Calculated properties

1. YMg2Cr3S8 (space group R-3m): r2SCAN field gradient Vzz (Cr) 1.85 ×10²¹ V/m², field gradient's asymmetry (Cr) 0.42, quadrupole coupling size (Cr) 6.72 MHz, highest NQR line (Cr) 3.46 MHz
2. BaSrCa2Rh (space group P4/mmm): r2SCAN mean interband ε2 from 800 to 2500 nm 25
3. Li3Ni4Ge4 (space group I-43m): r2SCAN states at the Fermi level 0.36 per eV per atom
4. Rb3HgNi2F9 (space group P-3m1): r²SCAN+U electron mass (in the ab plane) 0.70 m_e, electron mass (along c) 0.80 m_e
5. NiPt6Zn5 (space group Immm): r2SCAN plasma frequency 3.35 eV, rms Fermi velocity 4.29 ×10⁵ m/s, resistivity times mean free path 21.5 ×10⁻¹⁶ Ω m², lowest plasma frequency 2.57 eV, highest plasma frequency 3.91 eV, resistivity times mean free path along best axis 18.1 ×10⁻¹⁶ Ω m²
6. SrCu2In3 (space group P6/mmm): r2SCAN states at the Fermi level 0.30 per eV per atom
7. ScNb4Ru5 (space group P4/mmm): r2SCAN states at the Fermi level 0.92 per eV per atom
8. RuRh6Ga (space group P4/mmm): r2SCAN (remark: metallic, and in good metals electrons carry most of the heat) bulk over shear modulus 1.90, longitudinal sound speed 6.15 km/s, transverse sound speed 3.42 km/s, mean sound speed 3.81 km/s, Debye temperature 473 K, minimum lattice thermal conductivity 1.3 W/(m K)
9. ScV5Si5 (space group C2/m): r2SCAN computed band gap 0.00 eV
10. C16H16CdO10S (space group C2): r²SCAN+rVV10 electron effective mass 12.00 electron masses
11. ScNbNi14 (space group P4/mmm): r2SCAN mean Bader charge (Sc) 1.50 e, mean Bader charge (Nb) 1.24 e, mean Bader charge (Ni) -0.20 e
12. Ac3CmZr4O14 (space group R-3m): HSE06 computed band gap 4.95 eV
13. TaNb2Mn (space group P4/mmm): r2SCAN colour CIELAB (L*) 81, colour CIELAB (a*) 0.00, colour CIELAB (b*) 3, colour CIELAB (C*) 3
14. Rb2ZrTe3O12 (space group R-3m): r²SCAN shifted to the HSE06 gap refractive index at long wavelengths 1.82, electronic permittivity 3.33, refractive index at 589 nm 1.86, birefringence at long wavelengths 0.044, birefringence at 589 nm 0.050, Abbe number 32
15. Na2PbRhF8 (space group P2/m): r2SCAN electron density of states mass 11 m_e, effective density of conduction states at 300 K 9.6e+20 per cm³, distance to the next conduction band of its spin 0.01 eV, distance to the conduction bottom of the other spin 2.21 eV, hole mass 2.8 m_e, hole density of states mass 2.5 m_e
16. ordered Cs0.8Rb0.2Cl (space group I4/mmm): r²SCAN+rVV10 shifted to the HSE06 gap refractive index at long wavelengths 1.57, electronic permittivity 2.47, refractive index at 589 nm 1.59, birefringence at long wavelengths 0.000, birefringence at 589 nm 0.000, Abbe number 49
17. Ni8Ir (space group I4/mmm): r2SCAN shear modulus 111 GPa, Young's modulus 287 GPa, Poisson ratio 0.29, density 11.1 g/cm³, hydrostatic bulk modulus 231 GPa, universal anisotropy index 0.70
18. NdTm3S6 (space group P21/m): r2SCAN (remark: 4f levels left out) gap slope with pressure -36.5 meV/GPa, computed gap slope with log volume 2.93 eV, computed least direct gap slope with log volume 2.93 eV, hydrostatic bulk modulus 80.3 GPa
19. Na2Cu2PuTe4 (space group C2/m): r²SCAN+rVV10 formation energy -0.81 eV per atom
20. Y4Bi2N (space group I4/mmm): r²SCAN+rVV10 mean Bader basin volume (Y) 17.5 Å³, mean Bader basin volume (Bi) 45.4 Å³, mean Bader basin volume (N) 15.5 Å³
21. ScFe3B2 (space group P6/mmm): r2SCAN plasma frequency 4.30 eV, rms Fermi velocity 4.37 ×10⁵ m/s, resistivity times mean free path 13.8 ×10⁻¹⁶ Ω m², lowest plasma frequency 2.69 eV, highest plasma frequency 6.40 eV, resistivity times mean free path along best axis 7.10 ×10⁻¹⁶ Ω m²
22. UNi4In (space group F-43m): r2SCAN mean Bader basin volume (U) 18.8 Å³, mean Bader basin volume (Ni) 12.6 Å³, mean Bader basin volume (In) 16.6 Å³
23. Ag2TeSe4 (space group Pbam): r²SCAN+rVV10 nearest neighbours (Se–Se) 2.30 Å, nearest neighbours (Te–Se) 2.72 Å, nearest neighbours (Ag–Se) 2.73 Å
24. Rb3AgMo2O8 (space group P-3m1): r2SCAN electron mass (in the ab plane) 5.3 m_e, electron mass (along c) 7.5 m_e
25. RbRhF6 (space group R-3): r2SCAN magnetic moment 0.00 μB per atom
26. Y2FeCoGe4 (space group Amm2): r2SCAN density 6.74 g/cm³
27. orthorhombic ytterbium ferrite: r²SCAN+U distance to the next valence band of its spin 0.00 eV
28. C11H8BrN3O3 (space group P21): r²SCAN+rVV10 shifted to the HSE06 gap refractive index at long wavelengths 1.80, electronic permittivity 3.24, refractive index at 589 nm 1.86, birefringence at long wavelengths 0.310, birefringence at 589 nm 0.326, Abbe number 17
29. La2Ni4AgSn3 (space group P-4m2): r2SCAN electrons per atom (filled shells, Ag 4d) 9.8, band centre from the Fermi level (filled shells, Ag 4d) -5.02 eV, electrons per atom (filled shells, Sn 5s) 1.4, band centre from the Fermi level (filled shells, Sn 5s) -7.74 eV, electrons per atom (filled shells, Sn 5p) 3.0, band centre from the Fermi level (filled shells, Sn 5p) -2.72 eV
30. MgMnV(PO4)2F2 (space group P-1): r²SCAN+U shear modulus 60.1 GPa, Young's modulus 152 GPa, Poisson ratio 0.26, density 3.34 g/cm³, hydrostatic bulk modulus 100 GPa, universal anisotropy index 1.0
31. K2WBr6 (space group I4/m): HSE06 computed band gap 1.26 eV
32. Na2YIrO6 (space group P21/c): r2SCAN states at the Fermi level 0.44 per eV per atom